We ran optPBE-vdW on MoCr$_4$Ga (F-43m, cubic) and found that its E$_f$ is 0.05 eV atom⁻¹.

When B₅CSm (P4mm, No. 99) is calculated with SCAN+rVV10, the E$_f$ is -0.34 eV atom⁻¹.

We ran DFT (r2SCAN) on SrPt$_2$B$_2$ (Fddd, orthorhombic) and found that its E$_f$ is -0.60 eV atom⁻¹.

When Cs$_4$BiSbO$_5$ (Cm, monoclinic) is calculated with DFT (PBEsol), the E$_f$ is -1.48 eV atom⁻¹.

We ran SCAN on BaRh$_2$O$_6$ (P-31m, trigonal) (remark: doubtful: it includes the strain energy of another functional's geometry) and found that its E$_f$ is -1.42 eV atom⁻¹.

When Ba$_4$Zr$_3$O$_{10}$ (I4/mmm, tetragonal) is calculated with SCAN+rVV10 (remark: doubtful: it includes the strain energy of another functional's geometry), the E$_f$ is -3.65 eV atom⁻¹.

We ran DFT (PBEsol) on BaCaZr$_2$O$_6$ (Amm2, orthorhombic) and found that its E$_f$ is -3.35 eV atom⁻¹.

When Hf$_2$TaPdSi$_4$ (Pmm2, orthorhombic) is calculated with DFT (PBEsol), the E$_f$ is -0.44 eV atom⁻¹.